Ba₃ZnN₂O (P4/mmm)
functional: HSE
formation energy: -1.06 eV per atom

ZnAlNSe (R3m)
functional: HSE
formation energy: -0.66 eV per atom

Cu₇Ag₂ (P-31m)
functional: MACE-MPA-0 (machine-learned potential)
formation energy: 0.09 eV per atom

Mg₃TaSe₄ (Cmmm)
functional: r2SCAN-L
remark: doubtful: it includes the strain energy of another functional's geometry
formation energy: -0.87 eV per atom